Computed values

trigonal Hf10Ge7 [P-31m, No. 162] was studied in r2SCAN, where its volume equals 18.7 Å³/atom.
tetragonal PtCoFe2 [P4/mmm, No. 123] was studied in r2SCAN, where its shear modulus equals 85 GPa and its Young's modulus equals 224 GPa.